At the PBEsol level, Te substituting for Sb in SrCu2SnSb2 (space group P-3m1) (1 in 8) shows a substitution energy of -0.3 eV.

At the PBEsol level, a substitutional Li impurity at the Ga site (site 1 of 3) in Ga3Sc4Ge (space group No. 25) (1-in-12 replacement) shows a substitution energy of 2.0 eV.